First-principles data

Ba2InO3F (P4/nmm) by r²SCAN+D3(BJ) => formation enthalpy -2.86 eV/atom
Ga2PSb (I-42d) by HSE12 => highest Γ-point phonon frequency of the simulation cell 365.5 1/cm
GaN (P42/mnm) by HSEsol => calculated smallest valence-to-conduction band gap at the same k-point 3.119 eV; vs experimental value: GaN (P63mc): band gap 3.44 eV (direct)
BeMn3Te4 (P3m1) by DFT (PBEsol) (remark: not the ground state; without LO-TO splitting) => top zone-centre optical mode 435 1/cm